DFT results

an O vacancy near the interface of amorphous SiO2 on amorphous InGaZnO4 (1.6 Å into the amorphous SiO2 from interface 1, at a site bonded to 2 Si + 1 Zn) was studied in HISS (remark: one site in one model; one charge is only metastable; a nearby site is lower; a lower state of another sort isn't counted; the same calculation in HSE06 missed its lab check), where its transition level above valence band of amorphous InGaZnO4 (+2/+1) equals 5.76 eV.

Within TASK, near-interfacial H_i defect in an a-Al2O3/a-InGaZnO4 stack (z = 0.5 Å into a-InGaZnO4 (z = 0 at interface 1), nearest bonded atoms 1 O at q = +1, 1 Ga and 1 Zn at q = -1) (remark: one site in one model; one charge is only metastable; the same calculation in HSE06 missed its lab check) is found to have a transition level above valence band of amorphous InGaZnO4 (+1/0) of 5.41 eV and a transition level above valence band of amorphous InGaZnO4 (+1/-1) of 3.07 eV.